First-principles data

(100)-oriented Cs$_2$PbF$_2$Cl$_2$ surface in I4/mmm, 4.9-Å-thick slab by r2SCAN meta-GGA => E$_{vac}$ − E$_{CBM}$ 0.9 eV
HfPtSe$_2$Te$_2$, 2D sheet by HSE03 (remark: doubtful) => E$_{vac}$ − E$_{CBM}$ 4.6 eV
(010)-oriented Be$_2$Zn$_3$SSe$_4$ surface in Cm, 7.6-Å-thick slab by GGA-PBEsol => E$_{vac}$ − E$_{CBM}$ 3.3 eV
HgSnSe in P3m1, (11-20) surface, 8.3 Å film by HSE06 hybrid DFT => E$_{vac}$ − E$_{CBM}$ 3.3 eV
(11$\bar{2}$0)-oriented SrOs$_2$O$_6$ surface in P$\bar{3}$1m, 10.6-Å-thick slab by HISS+SOC (remark: doubtful: the cells may differ in a second way, such as a distortion that only some of them made, so their differences needn't come from the stated change) => E$_{vac}$ − E$_{CBM}$ 4.1 eV
(010)-oriented ordered CdS$_{0.6}$Se$_{0.2}$Te$_{0.2}$ surface in Imm2, 8.5-Å-thick slab by r2SCAN meta-GGA => E$_{vac}$ − E$_{CBM}$ 4.1 eV
(100)-oriented Cd$_2$HgS$_2$Te surface in Imm2, 12.9-Å-thick slab by DFT-LDA => E$_{vac}$ − E$_{CBM}$ 4.7 eV
AgBi3O4Br2 in Amm2, (110) surface, 5.9 Å film by r2SCAN meta-GGA => E$_{vac}$ − E$_{CBM}$ 2.9 eV
HfSnPtS$_6$, 2D sheet by r2SCAN meta-GGA => E$_{vac}$ − E$_{CBM}$ 5.0 eV
ordered WS$_{1.5}$Te$_{0.5}$ in C2/m, 2D sheet, number of layers: 3 by HISS (remark: doubtful) => E$_{vac}$ − E$_{CBM}$ 4.4 eV
palladous chloride, neutral Pd on the Cl site in a sheet, supercell of 36 atoms by r2SCAN+rVV10 (remark: doubtful) => E$_{vac}$ − E$_{CBM}$ 5.9 eV
(001)-oriented Ga$_4$SiO$_8$ surface in C2/m, 15.1-Å-thick slab by HSEsol => E$_{vac}$ − E$_{CBM}$ 5.0 eV
(100)-oriented BaCdAsF surface in P4/nmm, 8.8-Å-thick slab by HSE06 hybrid DFT => E$_{vac}$ − E$_{CBM}$ 2.3 eV
Tl2SeI4 in I4/mmm, (101) surface, 17.6 Å film by GGA-PBEsol => E$_{vac}$ − E$_{CBM}$ 4.1 eV
(010)-oriented ordered Cs$_{0.2}$K$_{0.8}$H surface in C2/m, 8.1-Å-thick slab by HSE06 hybrid DFT => E$_{vac}$ − E$_{CBM}$ 0.7 eV
HfSeH$_2$ in R$\bar{3}$m, 2D sheet, number of layers: 2 by rev-vdW-DF2 => E$_{vac}$ − E$_{CBM}$ 4.8 eV
(001)-oriented lutetium vanadate surface in P2/c, 5.1-Å-thick slab by HSE06 hybrid DFT => E$_{vac}$ − E$_{CBM}$ 4.0 eV
Sc$_2$Bi$_2$Sb$_2$Te$_9$, neutral Sb on the Sc site (site 1 of 2) in a sheet, supercell of 30 atoms by HSEsol (remark: doubtful) => E$_{vac}$ − E$_{CBM}$ 4.2 eV
InSbO3, Ge substituting for In in a sheet, 1 in 6 by WC => E$_{vac}$ − E$_{CBM}$ 3.1 eV
(11$\bar{2}$0)-oriented NaLuO$_2$ surface in R$\bar{3}$m, 9.9-Å-thick slab by GGA-PBEsol => E$_{vac}$ − E$_{CBM}$ 1.8 eV
ordered Cd$_{0.5}$Hg$_{0.5}$Te in P2$_1$/c, 2D sheet, number of layers: 1 by HSE12 => E$_{vac}$ − E$_{CBM}$ 3.7 eV
chromium thiochloride in P3m1, 2D sheet, number of layers: 3 by rVV10 (remark: doubtful) => E$_{vac}$ − E$_{CBM}$ 5.8 eV
(11$\bar{2}$0)-oriented Pb$_3$SnS$_3$Se surface in R3m, 10.4-Å-thick slab by HISS+SOC (remark: doubtful: the cell's symmetry or starting geometry may have kept it from a lower structure) => E$_{vac}$ − E$_{CBM}$ 3.9 eV
ordered Mg$_{0.5}$Zn$_{0.5}$Te, (110)-oriented film, approx. thickness 11 Å, Se instead of the outermost Te by GGA-PBEsol => E$_{vac}$ − E$_{CBM}$ 3.8 eV
(100)-oriented Cs$_2$ZnSnTe$_4$ surface in I$\bar{4}$2m, 18.0-Å-thick slab by DFT-LDA => E$_{vac}$ − E$_{CBM}$ 4.3 eV
(11$\bar{2}$0)-oriented β-HCoO$_2$ surface, 11.4-Å-thick slab by HSE06 hybrid DFT => E$_{vac}$ − E$_{CBM}$ 4.0 eV
NH4At in P-43m, (110) surface, 12.3 Å film by r2SCAN meta-GGA => E$_{vac}$ − E$_{CBM}$ 2.3 eV
(100)-oriented Cu$_2$HfS$_3$ surface in P2$_1$/m, 6.0-Å-thick slab by HSE12s+SOC => E$_{vac}$ − E$_{CBM}$ 3.8 eV
(11$\bar{2}$0)-oriented ordered K$_{0.5}$Na$_{0.5}$CuTe surface in P$\bar{3}$m1, 8.8-Å-thick slab by DFT-LDA => E$_{vac}$ − E$_{CBM}$ 3.0 eV
(100)-oriented Tl$_5$BiSe$_4$ surface in C2/m, 8.4-Å-thick slab by TASK => E$_{vac}$ − E$_{CBM}$ 2.4 eV
(001)-oriented ordered Sc$_{0.75}$Al$_{0.25}$N surface in Pmmn, 12.3-Å-thick slab by HSE06 hybrid DFT => E$_{vac}$ − E$_{CBM}$ 2.2 eV
(001)-oriented NiGaO$_3$ surface in R$\bar{3}$, 8.8-Å-thick slab by GGA-PBEsol => E$_{vac}$ − E$_{CBM}$ 5.1 eV